Crystal, Space group, System, Functional, Remark, Result
amorphous GaZnO_x (Ga/Zn = 2/1), -, "O atom (bonded to 4 Zn; to 3 Zn without the defect; 3.58 Å from the defect) at interstitial H (charge +1; as a hydroxyl; nearest metals Ga at 2.4 Å, Zn at 2.5 Å, Zn at 2.6 Å, Ga at 2.7 Å and Ga at 3.0 Å)", r2SCAN, such values missed their lab check; a learned potential made the glass; includes a lasting rearrangement of the glass, quadrupole coupling C_Q of ¹⁷O 2.45 MHz; field-gradient asymmetry η 0.87
RuTi, Pm-3m, "Mg on Ru's site, rich limits set by the pure elements or spontaneous vacancies, ignoring other compounds", PBEsol on r2SCAN geometries, not checked against measurements, "solution energy (Ru-rich, Mg from bulk Mg) 2.20 eV; solution energy (Ti-rich, Mg from bulk Mg) 0.69 eV"